First-principles data

Crystal & Space group & Case & Functional & Remark & Result & experiment \\
\hline
La3Al11 & C2/m & neutral Al monovacancy (10-fold site), simulation box of 28 atoms & AM05 & - & density of states within about 0.4 eV of the Fermi level 0.374 states/eV per atom & - \\
ScGa2AlN4 & Cm & - & DFT-PBE & - & volume 9.9 Å³ per atom & - \\
ZrVSi(100) & P4/nmm & 7.4 Å thin film & DFT-PBE & - & density of states within about 0.2 eV of the Fermi level 0.883 states/eV per atom & - \\
PbO & Pmn21 & - & r2SCAN+D3(BJ) & doubtful: it includes the strain energy of another functional's geometry & formation energy -1.31 eV per atom & PbO (phase not stated): formation enthalpy = -217.86 kJ/mol, or -1.129 eV/atom (298 K) \\
Mo4S3Se5 & P3m1 & - & PBE+D3(BJ) & - & lattice constant a 3.227 Å; lattice constant c 24.98 Å & - \\
TaVC(11-20) & P3m1 & 6.0 Å thin film & DFT (r2SCAN) & - & calculated band gap 0.00 eV & - \\
CdSnS3 & R-3 & Tl-for-Cd substitution, on 1 of 6 sublattice sites & B3LYP & - & calculated widest gap near the Fermi level 0.410 eV; calculated gap between filled and empty levels 0.000 eV & - \\
MgYAg & P31m & Cu-for-Ag substitution (9-fold site), on 1 of 9 sublattice sites & PET-OMat-S (machine-learned potential) & - & substitution energy 0.24 eV & - \\
willemite-II Si3N4 & I-43d & O-for-N substitution, on 1 of 16 sublattice sites & DFT-PBE & - & calculated widest gap near the Fermi level 3.855 eV; calculated gap between filled and empty levels 0.000 eV & undoped Si3N4 (amorphous): band gap = 5.0 eV (stoichiometric) \\
Ba2ZrPbO6 & I4/m & - & hybrid DFT (HSE06) & - & calculated widest gap near the Fermi level 3.692 eV; calculated gap between filled and empty levels 3.692 eV & - \\
Sr4Bi2O & I4/mmm & - & MACE-MPA-0+D3(BJ) (machine-learned potential) & - & formation energy -1.59 eV per atom & - \\
TiVSi4 & Amm2 & - & PET-OMat-S (machine-learned potential) & - & shear modulus (Hill average) 83.74 GPa; Young's modulus (Hill average) 209.9 GPa & - \\
FeB-type TiSi(100) & - & 9.7 Å thin film & DFT-PBEsol & - & surface energy 2.59 J/m² & - \\
HfZrO4 & I41/a & - & DFT-PBE & - & volume 11.4 Å³ per atom & - \\
As2Se3 & P21/c & sheet, 3 layers & PBE+D3 & - & calculated band gap 1.27 eV & bulk As2Se3 (P21/c): band gap = 2.1 eV (crystalline) \\
2H delafossite CuGaO2 & - & - & DFT-PBE & - & lattice constant a 3.022 Å; lattice constant c 11.57 Å; density 6.001 g/cm³; mean distance to the nearest neighbour 1.910 Å; shortest distance between two atoms 1.873 Å & CuGaO2 (R-3m): density = 6.034 g/cm³ (X-ray) \\
Bi5SbSeTe8 & - & neutral antisite Se on the Te sublattice (site 3 of 8) in a sheet, 30-atom supercell, referenced to the pure elements & PET-MAD-S 1.6 (machine-learned potential) & - & formation energy -0.28 eV & - \\
Ta(001) & Im-3m & 16.4 Å thin film & DFT-PBEsol & - & surface energy 2.74 J/m² & Ta (bcc, Im-3m): mean surface energy = 2.8 J/m² \\
Ru2Al3 & - & (001)-oriented slab, ~7 Å thick, outermost Al replaced by Ge & DFT-PBEsol & - & calculated band gap 0.00 eV & - \\
Al3InC2O2 & P3m1 & - & DFT (r2SCAN) & - & density of states within about 0.4 eV of the Fermi level 0.083 states/eV per atom & - \\
LiTi2O4(010) & Imm2 & 4.0 Å thin film & r2SCAN+D3(BJ) & - & density of states within about 0.2 eV of the Fermi level 0.463 states/eV per atom & - \\
Fe4CoPtNi2 & P4/mmm & Ga-for-Ni substitution (next to 8 Fe and 4 Pt), on 1 of 8 sublattice sites & DFT (r2SCAN) & - & density of states within about 0.4 eV of the Fermi level 0.694 states/eV per atom; spin polarisation near the Fermi level -60.38 %; net spin moment of the cell 57.65 μB; largest spin moment on one atom 2.942 μB & - \\
TiWCP & R3m & (11-20) surface, 7.8 Å film & DFT (r2SCAN) & - & density of states within about 0.2 eV of the Fermi level 0.485 states/eV per atom & - \\
MgSnO2 & P21/m & - & DFT (r2SCAN) & doubtful: it includes the strain energy of another functional's geometry & formation energy -2.03 eV per atom & - \\